Computed values

We ran scalar-relativistic r2SCAN on the gallium–bismuth neutral-atom pair in isolation (CM-frame energies, classical scattering off the repulsive wall of the lowest electronic state found) (remark: not checked against measurements) and found that its momentum-transfer cross section (at 100 eV) is 4.85 Å², its momentum-transfer cross section (at 300 eV) is 3.17 Å², its momentum-transfer cross section (at 1000 eV) is 1.82 Å² and its momentum-transfer cross section (at 3000 eV) is 1.00 Å².
We ran scalar-relativistic LDA on an isolated pair of neutral Cr and Rb atoms (lowest electronic state found, classical scattering by the repulsive part of the potential, by centre-of-mass energy) (remark: not checked against measurements) and found that its momentum-transfer cross section (at 100 eV) is 3.96 Å², its momentum-transfer cross section (at 300 eV) is 2.43 Å², its momentum-transfer cross section (at 1000 eV) is 1.29 Å² and its momentum-transfer cross section (at 3000 eV) is 0.637 Å².
When an isolated pair of neutral Na and Pt atoms (lowest electronic state found, classical scattering by the repulsive part of the potential, by centre-of-mass energy) is calculated with scalar-relativistic LDA (remark: not checked against measurements), the momentum-transfer cross section (at 100 eV) is 3.60 Å², the momentum-transfer cross section (at 300 eV) is 2.21 Å², the momentum-transfer cross section (at 1000 eV) is 1.15 Å² and the momentum-transfer cross section (at 3000 eV) is 0.574 Å².
We ran scalar-relativistic Hartree-Fock on an isolated pair of neutral O and Lu atoms (lowest electronic state found, classical scattering by the repulsive part of the potential, by centre-of-mass energy) (remark: not checked against measurements) and found that its momentum-transfer cross section (at 100 eV) is 2.72 Å², its momentum-transfer cross section (at 300 eV) is 1.70 Å², its momentum-transfer cross section (at 1000 eV) is 0.893 Å² and its momentum-transfer cross section (at 3000 eV) is 0.434 Å².
When the niobium–rhenium neutral-atom pair in isolation (CM-frame energies, classical scattering off the repulsive wall of the lowest electronic state found) is calculated with scalar-relativistic ωB97M-V (remark: not checked against measurements), the momentum-transfer cross section (at 100 eV) is 4.66 Å², the momentum-transfer cross section (at 300 eV) is 3.20 Å², the momentum-transfer cross section (at 1000 eV) is 1.91 Å² and the momentum-transfer cross section (at 3000 eV) is 1.07 Å².
We ran scalar-relativistic MP2 on the strontium–palladium neutral-atom pair in isolation (CM-frame energies, classical scattering off the repulsive wall of the lowest electronic state found) (remark: not checked against measurements; less sure, as one determinant describes the pair poorly) and found that its momentum-transfer cross section (at 1000 eV) is 1.75 Å² and its momentum-transfer cross section (at 3000 eV) is 0.914 Å².
When the carbon–titanium neutral-atom pair in isolation (CM-frame energies, classical scattering off the repulsive wall of the lowest electronic state found) is calculated with scalar-relativistic ωB97M-V (remark: not checked against measurements), the momentum-transfer cross section (at 100 eV) is 1.89 Å², the momentum-transfer cross section (at 300 eV) is 1.10 Å², the momentum-transfer cross section (at 1000 eV) is 0.475 Å² and the momentum-transfer cross section (at 3000 eV) is 0.188 Å².
When the oxygen–iodine neutral-atom pair in isolation (CM-frame energies, classical scattering off the repulsive wall of the lowest electronic state found) is calculated with scalar-relativistic PBE0 (remark: not checked against measurements), the momentum-transfer cross section (at 100 eV) is 3.17 Å², the momentum-transfer cross section (at 300 eV) is 1.90 Å², the momentum-transfer cross section (at 1000 eV) is 0.920 Å² and the momentum-transfer cross section (at 3000 eV) is 0.420 Å².
We ran scalar-relativistic LDA on the selenium–mercury neutral-atom pair in isolation (CM-frame energies, classical scattering off the repulsive wall of the lowest electronic state found) (remark: not checked against measurements) and found that its momentum-transfer cross section (at 100 eV) is 4.89 Å², its momentum-transfer cross section (at 300 eV) is 3.22 Å², its momentum-transfer cross section (at 1000 eV) is 1.86 Å² and its momentum-transfer cross section (at 3000 eV) is 1.02 Å².
We ran scalar-relativistic MP2 on the vanadium–technetium neutral-atom pair in isolation (CM-frame energies, classical scattering off the repulsive wall of the lowest electronic state found) (remark: not checked against measurements; less sure, as one determinant describes the pair poorly; far from CCSD(T), as second order isn't enough) and found that its momentum-transfer cross section (at 100 eV) is 3.45 Å², its momentum-transfer cross section (at 300 eV) is 2.31 Å², its momentum-transfer cross section (at 1000 eV) is 1.34 Å² and its momentum-transfer cross section (at 3000 eV) is 0.689 Å².
We ran scalar-relativistic r2SCAN on the cadmium–antimony neutral-atom pair in isolation (CM-frame energies, classical scattering off the repulsive wall of the lowest electronic state found) (remark: not checked against measurements) and found that its momentum-transfer cross section (at 100 eV) is 5.44 Å², its momentum-transfer cross section (at 300 eV) is 3.58 Å², its momentum-transfer cross section (at 1000 eV) is 2.02 Å² and its momentum-transfer cross section (at 3000 eV) is 1.10 Å².
When the silicon–antimony neutral-atom pair in isolation (CM-frame energies, classical scattering off the repulsive wall of the lowest electronic state found) is calculated with scalar-relativistic PBE0 (remark: not checked against measurements), the momentum-transfer cross section (at 100 eV) is 4.01 Å², the momentum-transfer cross section (at 300 eV) is 2.40 Å² and the momentum-transfer cross section (at 1000 eV) is 1.24 Å².
When the beryllium–vanadium neutral-atom pair in isolation (CM-frame energies, classical scattering off the repulsive wall of the lowest electronic state found) is calculated with scalar-relativistic LDA (remark: not checked against measurements), the momentum-transfer cross section (at 100 eV) is 1.69 Å², the momentum-transfer cross section (at 300 eV) is 0.887 Å², the momentum-transfer cross section (at 1000 eV) is 0.360 Å² and the momentum-transfer cross section (at 3000 eV) is 0.138 Å².
When the indium–barium neutral-atom pair in isolation (CM-frame energies, classical scattering off the repulsive wall of the lowest electronic state found) is calculated with scalar-relativistic MP2 (remark: not checked against measurements), the momentum-transfer cross section (at 100 eV) is 5.95 Å², the momentum-transfer cross section (at 300 eV) is 3.73 Å², the momentum-transfer cross section (at 1000 eV) is 2.11 Å² and the momentum-transfer cross section (at 3000 eV) is 1.13 Å².
When the boron–nitrogen neutral-atom pair in isolation (CM-frame energies, classical scattering off the repulsive wall of the lowest electronic state found) is calculated with scalar-relativistic PBE0 (remark: not checked against measurements), the momentum-transfer cross section (at 100 eV) is 1.12 Å², the momentum-transfer cross section (at 300 eV) is 0.501 Å², the momentum-transfer cross section (at 1000 eV) is 0.174 Å² and the momentum-transfer cross section (at 3000 eV) is 0.0550 Å².
We ran scalar-relativistic r2SCAN on the neon–sulfur neutral-atom pair in isolation (CM-frame energies, classical scattering off the repulsive wall of the lowest electronic state found) (remark: not checked against measurements) and found that its momentum-transfer cross section (at 100 eV) is 2.22 Å², its momentum-transfer cross section (at 300 eV) is 1.29 Å², its momentum-transfer cross section (at 1000 eV) is 0.575 Å² and its momentum-transfer cross section (at 3000 eV) is 0.228 Å².